DFT results

Calculations on CoP3O9 (P-1, triclinic) with r2SCAN+U yield a mean Bader charge (Co) of 1.90 e, a mean Bader charge (P) of 3.88 e and a mean Bader charge (O) of -1.51 e.